DFT results

compound, method, remark, calculated optical band gap Eg from the Tauc plot [eV]
amorphous Sn7Se93, r2SCAN with HSE06's shift, "a learned potential made the glass; this method failed a lab check: Tauc gap, between like materials", 1.365